At the r2SCAN meta-GGA level, Pd8As2Se (C2/m) shows a worst-axis resistivity scaling figure of merit ρ_0 × λ of 22.0 ×10⁻¹⁶ Ω m². According to r2SCAN meta-GGA, LaYAg2Sn2 (P3m1) has a worst-axis resistivity scaling figure of merit ρ_0 × λ of 192 ×10⁻¹⁶ Ω m². According to r2SCAN meta-GGA, Ca2Pt2Ga3Ge (Cm) has a worst-axis resistivity scaling figure of merit ρ_0 × λ of 23.7 ×10⁻¹⁶ Ω m². At the r2SCAN meta-GGA level, Y2MgRh3Ge4 (P-4m2) shows a worst-axis resistivity scaling figure of merit ρ_0 × λ of 36.1 ×10⁻¹⁶ Ω m². At the r2SCAN meta-GGA level, Ni4BP (C2/c) shows a worst-axis resistivity scaling figure of merit ρ_0 × λ of 14.0 ×10⁻¹⁶ Ω m². According to r2SCAN meta-GGA, Ni5RuAl6 (Cmmm) has a worst-axis resistivity scaling figure of merit ρ_0 × λ of 12.0 ×10⁻¹⁶ Ω m². According to r2SCAN meta-GGA, MoNiSi (P2_1/m) has a worst-axis resistivity scaling figure of merit ρ_0 × λ of 29.1 ×10⁻¹⁶ Ω m². At the r2SCAN meta-GGA level, LaNi3Ge2 (P63/mmc) shows a worst-axis resistivity scaling figure of merit ρ_0 × λ of 17.4 ×10⁻¹⁶ Ω m². According to r2SCAN meta-GGA, YNi3AuB (P6/mmm) has a worst-axis resistivity scaling figure of merit ρ_0 × λ of 15.5 ×10⁻¹⁶ Ω m². According to r2SCAN meta-GGA, Pu2H2TeSe (P-3m1) has a worst-axis resistivity scaling figure of merit ρ_0 × λ of 231 ×10⁻¹⁶ Ω m² and a current spin polarization of 100 %. At the r2SCAN meta-GGA level, SrAgGaSn2 (I-4m2) shows a worst-axis resistivity scaling figure of merit ρ_0 × λ of 39.7 ×10⁻¹⁶ Ω m². At the r2SCAN meta-GGA level, La5Pd (Cmmm) shows a worst-axis resistivity scaling figure of merit ρ_0 × λ of 19.7 ×10⁻¹⁶ Ω m². At the r2SCAN+rVV10 level, BaAg8Se6 (R-3) shows a worst-axis resistivity scaling figure of merit ρ_0 × λ of 116 ×10⁻¹⁶ Ω m². At the r2SCAN meta-GGA level, CuAl2Se4 (I-42m) shows a worst-axis resistivity scaling figure of merit ρ_0 × λ of 60.5 ×10⁻¹⁶ Ω m². At the r2SCAN meta-GGA level, Y3MgFe8 (R3m) shows a worst-axis resistivity scaling figure of merit ρ_0 × λ of 25.5 ×10⁻¹⁶ Ω m² and a current spin polarization of 62 %. At the r2SCAN meta-GGA level, La2PtCu (Amm2) shows a worst-axis resistivity scaling figure of merit ρ_0 × λ of 15.9 ×10⁻¹⁶ Ω m². At the r2SCAN meta-GGA level, BaRh4B (P6/mmm) shows a worst-axis resistivity scaling figure of merit ρ_0 × λ of 16.0 ×10⁻¹⁶ Ω m² and a current spin polarization of 24 %. At the r2SCAN+rVV10 level, BaYTe2 (R-3m) shows a worst-axis resistivity scaling figure of merit ρ_0 × λ of 26.2 ×10⁻¹⁶ Ω m². At the r2SCAN meta-GGA level, Mg3Sn4 (R-3m) shows a worst-axis resistivity scaling figure of merit ρ_0 × λ of 8.84 ×10⁻¹⁶ Ω m². According to r2SCAN meta-GGA, Sc3Ir5Si2 (P4/mbm) has a worst-axis resistivity scaling figure of merit ρ_0 × λ of 120 ×10⁻¹⁶ Ω m². At the r2SCAN meta-GGA level, Mg3Ag4Zn2In2 (P-3m1) shows a worst-axis resistivity scaling figure of merit ρ_0 × λ of 17.1 ×10⁻¹⁶ Ω m². At the r2SCAN meta-GGA level, Mg14CuZn (P-6m2) shows a worst-axis resistivity scaling figure of merit ρ_0 × λ of 14.2 ×10⁻¹⁶ Ω m². At the r2SCAN meta-GGA level, FePtAl2 (P4/mmm) shows a worst-axis resistivity scaling figure of merit ρ_0 × λ of 13.3 ×10⁻¹⁶ Ω m² and a current spin polarization of 56 %. At the r2SCAN meta-GGA level, Zr2IrIn (P4/mmm) shows a worst-axis resistivity scaling figure of merit ρ_0 × λ of 38.7 ×10⁻¹⁶ Ω m².